With r2SCAN meta-GGA, we obtain for layered hexagonal (held flat) AlN with Zn on 8.33% of the cation sites and Zr on 8.33% of the cation sites (clamped to the wurtzite phase's (0001) plane at +3% biaxial strain, one quasi-random Al40Zn4Zr4N48 cell) (remark: not checked against measurements) an energy relative to the wurtzite film of 179.8 meV per formula unit.